DFT results

| formula | symmetry | system | method | remark | result |
|---|---|---|---|---|---|
| CrRh2 | - | (001)-oriented film, ~11 Å thick, outermost Cr replaced by V | DFT-PBEsol | - | work function Φ 5.04 eV |
| Ca2Rh | I4/mcm | - | DFT-PBEsol | - | E_form -0.30 eV atom⁻¹ |
| ordered Hg0.5Zn0.5Se | P-4m2 | neutral Se vacancy, 32 atoms/cell | r2SCAN0 | - | calculated largest eigenvalue gap in the neighborhood of the Fermi level 2.490 eV; calculated ε(lowest unoccupied) − ε(highest occupied) 2.490 eV |
| TiPdSi(0 1 0) surface | Pnma | 7.5 Å thin film | TASK | - | calculated band gap 0.00 eV |
| TiFeCoGa | F-43m | neutral Co vacancy, supercell size: 32 atoms, reference: pure elements | MS-PBEl | doubtful: it includes the strain energy of another functional's geometry | formation energy 2.54 eV |
| Hf3FePt12 | P4/mmm | Ta dopant on a Hf site (site 1 of 2), site fraction 1/6 | optPBE-vdW | doubtful: it includes the strain energy of another functional's geometry | substitutional energy 1.78 eV |
| Fe2PtPdNi4 | P4/mmm | neutral Fe-on-Pd antisite, supercell size: 32 atoms, reference: pure elements | PET-OMat-S (machine-learned potential) | - | formation energy 0.16 eV |
| Y6Sn3N2 | I4/mmm | - | SevenNet-0 (machine-learned potential) | - | E_form -1.11 eV atom⁻¹ |